DFT results

crystal; space group; system; method; longest I–X distance (X = first-shell neighbor) [Å]; volumetric strain [%]
HgBrI; Cmc21, No. 36; pressurized to 4 GPa; HSE06+D3; 2.917; -26.51